Simulation summary

GGA-PBEsol run on Ag1 Cd7 (Fm-3m) (remark: doubtful) finished: enthalpy of mixing ΔH_mix with respect to pure Fm-3m cadmium and Fm-3m silver = -12.01 meV atom⁻¹